First-principles data

[r2SCAN ΔSCF] amorphous InGaZnO_x (In/Ga/Zn molar ratio 1/3/2), In atom (with a share of the trapped electrons; neighbours O at 2.10, 2.10, 2.16, 2.43 and 2.59 Å; nearest metal Ga at 2.60 Å; 2.71 Å from the defect) at interstitial H (charge -1; as a hydroxyl; nearest metals Zn at 2.4 Å, In at 2.7 Å, Ga at 2.7 Å, Zn at 2.7 Å and In at 2.8 Å) (remark: not checked against measurements; a learned potential made the glass; metals trap two of the electrons, and in HSE06 such forms are almost never as stable as charge +1; includes a lasting rearrangement of the glass; without the cell's charged background, about 0.2 eV higher per unit of positive charge): E_B(In 3d) − ⟨E_B(In 3d, defect-free film)⟩ = -0.81 eV
[optB88-vdW//r2SCAN+rVV10] dried amorphous SiO2, with strained, exposed Si and 1.4 free OH per nm², AsH3 adsorbed, 1.45 nm² cell (remark: not checked against measurements; one patch of a glass that a learned potential made; the slab has a lower form): molecular adsorption energy (negative if bound) = -0.42 eV
[PBE0-D3(BJ)//ωB97X-D3(BJ)] gas-phase ion-pair formation e⁻ + GaF3(thf) → GaF2(thf)⁺ + F⁻ + e⁻, thf: tetrahydrofuran (remark: not checked against measurements): 0 K thermochemical threshold energy = 8.99 eV
[HSE06 on r2SCAN+rVV10 geometries] orthorhombic Pca2₁ ZrO2, (111) layer, 0% biaxial strain, lowest polarization-inversion path found with no constraint on the path, 32 formula units: calculated energy gap (at the transition state) = 5.82 eV
[HSE06 on r2SCAN geometries] amorphous InGaZnO4 of low density (4.75 g/cm³), O atom (bonded to 2 Ga and 1 Zn; 3.35 Å from the defect) at an O vacancy (charge +2; the missing O was bonded to 2 In and 2 Zn; nearest metals Zn at 1.9 Å, Zn at 2.3 Å, In at 2.3 Å, In at 3.0 Å and Zn at 3.3 Å) (remark: such values missed their lab check; a learned potential made the glass; the structure isn't a minimum in HSE06; includes a lasting rearrangement of the glass): oxygen-17 quadrupolar coupling C_Q = 4.01 MHz
[PBEsol ΔSCF on r2SCAN+rVV10 geometries] clean RuAl(110) surface, surface Ru atom (bonded to 6 Al and 4 Ru, and to F of the adsorbate; level with the adsorbate-free surface's top heavy atom) beside intact adsorbed MoF6, 1.00 nm⁻² coverage (remark: its lab check passed, but had no case like this; partly dissociated, with a bond stretched by over 18%; its calibration, in a metal, may not carry over; at best metastable, as a reacted form is lower): ruthenium 3d5/2 electron binding energy below the Fermi level after calibration against a single experimental peak = 278.66 eV
[r²SCAN] W/a-HfO2/W junction with (110)-oriented electrodes, Hf atom (bonded to 6 O at 2.04 to 2.25 Å; 3.1 Å into the amorphous HfO2 from the electrode's outer plane) in a stack (remark: one small model of the interface; the stack has a lower, rebuilt form): ground-state QTAIM charge of Hf = 2.62 e, number of screening electrons drawn onto the core-hole atom in states within roughly 1 eV of the Fermi energy = 0.38
[r²SCAN] RhAl in Pm-3m, freestanding (110) thin film (t = 1.05 nm), 5-atomic-layer slab, ordered N adsorption on the top side at a coverage of 8 × 10¹⁴ atoms/cm², conduction along [1-10] at 300 K (remark: not checked against measurements; magnetic here, unlike the bulk, perhaps spuriously; functionals differ widely on its moments; the adsorbed layer is unstable against desorbing as molecules): Sharvin conductance per unit width with E_F shifted by -0.2 eV = 6.46 G₀/nm, Sharvin conductance per unit width with E_F shifted by -0.1 eV = 5.79 G₀/nm, Sharvin conductance per unit width with E_F shifted by +0.1 eV = 4.54 G₀/nm, Sharvin conductance per unit width with E_F shifted by +0.2 eV = 4.53 G₀/nm
[ωB97X-D3(BJ)] gaseous WCl3⁺, triplet, cation of: tungsten trichloride (remark: a ground state's spin is unsure): net atomic charge of tungsten in the Hirshfeld scheme = 0.74 e, Hirshfeld q_min(Cl) = 0.05 e, max. Hirshfeld charge on one Cl atom = 0.11 e, Hirshfeld spin on W = 1.80, lowest Hirshfeld spin population on a single Cl atom = 0.02, highest Hirshfeld spin population among the chlorine atoms = 0.15
[r²SCAN] interstitial C at the Σ9 (221)[1-10] symmetric tilt grain boundary in fluorite CoSi2, 0.79 solute atoms per nm²: d_min(C-Si) = 1.83 Å, d_min(C-Co) = 1.89 Å, net atomic charge of the C solute from Bader analysis = -2.36 e, change in grain boundary normal expansion with respect to the clean boundary = 0.04 Å
[DFT-LDA] ZrO2 + 18.8 at.% Bi (cation basis), orthorhombic Pbca, antipolar, with 4.69% of O sites empty to balance the dopant charge, zero pressure, one Zr26Bi6O61 SQS (remark: not checked against measurements; a more distorted form of the stress-free polar phase is lower): E − E_Pca2_1 = -4.5 meV per formula unit
[B3LYP-D4/C-PCM] intermediate in the aqueous cleavage of the Si-C bond of Si(OSiH3)3-CH3 (a cluster model of a low-k organosilicate) by two HF, 3 further explicit waters, etchant at 1 mol/L, its parts already together, associative path; at this point: adduct: length of the Si–C bond to the leaving group = 1.865 Å, internuclear separation R(Si–F) of the new bond = 1.778 Å, entering group–reaction centre–leaving group bond angle = 90 degrees
[r2SCAN molecular dynamics] SiC in P6_3mc, C recoil, 4H polytype, on one of the polytype's inequivalent sites, bonded to 4 Si, 192-atom cell at 0 K, kicked about 3° off [11-20], 36° from pointing at a bonded neighbour, on a line that passes 0.2 Å from the C atom 3.1 Å ahead, one trajectory after a recoil of 20.6 eV: PKA kinetic energy at t = 271.43 fs = 0.12 eV
[r2SCAN+rVV10//rev-vdW-DF2] reaction MoH2Cp2* → MoH2(Cp)* + (Cp)* on Mo/N-terminated β-Mo2N(001) (remark: the same calculation in rev-vdW-DF2 missed its lab check; it probably has a faster way to split): reaction barrier measured from the adsorbed reactant = 0.13 eV, transition-state level on the energy profile, with the gas-phase reactant as zero = -4.12 eV
[CCSD(T)//PBE0-D3(BJ)] the gas-phase reaction [LaF3]2 → 2 LaF3 (remark: not checked against measurements): dissociation enthalpy (T = 298 K) = 228.3 kJ mol⁻¹
[scalar-relativistic r2SCAN] neutral Ga atom interacting with a neutral Ag atom in vacuum, pair potential normalized to the Coulomb repulsion of the bare nuclei, lowest electronic state obtained (remark: not checked against measurements): screening function of the repulsive pair potential at 0.3 Å = 0.130, screening function of the repulsive pair potential at 0.35 Å = 0.101, screening function of the repulsive pair potential at 0.4 Å = 0.0806, screening function of the repulsive pair potential at 0.45 Å = 0.0655, screening function of the repulsive pair potential at 0.5 Å = 0.0520, screening function of the repulsive pair potential at 0.6 Å = 0.0330
[r2SCAN+rVV10] unsupported (111) nanosheet comprising 5 cationic layers of m-HfO2 (P21/c), each face losing 1 O per 49 Å² and gaining 2 Cl for every O lost (remark: not checked against measurements): mean cation q_Bader (cation layer 1 from the surface, two-face average) = 2.62 e, mean cation q_Bader (cation layer 2 from the surface, two-face average) = 2.65 e, mean cation q_Bader (cation layer 3 from the surface, two-face average) = 2.65 e
[DD-PBE0] single Cl-for-O substitution in an amorphous oxide with cation composition In:Ga:Zn = 3:2:1, Fermi level at the conduction-band minimum, relative to ½Cl2 and ½O2 (remark: a learned potential made the glass; not checked against measurements; some of its traps are shallow in r2SCAN, and may ionise in a larger cell): root-mean-square deviation of the formation energy from its site average, charge -1 = 0.77 eV
[PBE0-D3(BJ)//ωB97X-D3(BJ)] dissociative electron attachment to gas-phase CrO2H2 yielding CrO2H⁻ + H (remark: not checked against measurements; the double hybrid and the other functionals disagree): 0 K thermochemical threshold energy = -1.12 eV
[harmonic transition-state theory on optB88-vdW//rev-vdW-DF2] reaction CuO(Cp)* → Cu(Cp)* + O* on Cu(111) (remark: the same calculation in rev-vdW-DF2 missed its lab check on barriers; the saddle has no imaginary mode on a rigid slab): base-10 logarithm of the forward reaction rate constant in s⁻¹ at 200 °C = 8.9, base-10 logarithm of the forward reaction rate constant in s⁻¹ at 300 °C = 9.5, base-10 logarithm of the forward reaction rate constant in s⁻¹ at 400 °C = 9.9, log10 of the reverse rate constant in s⁻¹ at 300 °C, per site at unit coverages = 10.6
[a collision-limit estimate on r2SCAN-D4//PBE0-D3(BJ)] the gas-phase reaction V(SiMe3)Cl3 → VCl3 + SiMe3 (remark: not checked against measurements): upper-bound log10 k(p→∞) at 200 °C, with k in s⁻¹ = 0.3, upper-bound log10 k(p→∞) at 300 °C, with k in s⁻¹ = 3.5, upper-bound log10 k(p→∞) at 400 °C, with k in s⁻¹ = 5.8
[LC-ωPBE-D3(BJ)/SMD//B3LYP-D4 with no outer waters] the aqueous half-reaction [WO2Cl2(H2O)2] + H⁺ + e⁻ ⇌ [WOCl2(OH)(H2O)2] (remark: the same calculation in ωB97M-V/SMD missed its lab check; the method's mean absolute error on like measurements is 0.44 V): standard electrode potential vs SHE = 0.13 V
[r2SCAN + SOC] SrAu2In2 in Pnma, DFT-r2SCAN optimised structure, b_0 < a_0 < c_0: specific Sharvin conductance, (001) plane = 0.246 ×10¹⁵ S/m², specific Sharvin conductance, (100) plane = 0.266 ×10¹⁵ S/m², specific Sharvin conductance, (010) plane = 0.435 ×10¹⁵ S/m², specific Sharvin conductance, (110) plane = 0.406 ×10¹⁵ S/m², specific Sharvin conductance, (101) plane = 0.268 ×10¹⁵ S/m², specific Sharvin conductance, (011) plane = 0.420 ×10¹⁵ S/m²
[ωB97M-V/SMD//B3LYP-D4] second transition state in the aqueous cleavage of the Al-N bond of [Al(OH)3-NH2]⁻ (a cluster model of AlN in an alkali) by HF with H3O⁺, 3 further explicit waters, etchant at 1 mol/L, its parts already together, a path on which the metal first binds the new group; at this point: Al-N breaks: Wiberg bond index (WBI) for the Al-N bond to the departing group = 0.10, net atomic charge of the aluminum centre from intrinsic atomic orbitals = 1.56 e, leaving N atom charge (IAO) = -0.84 e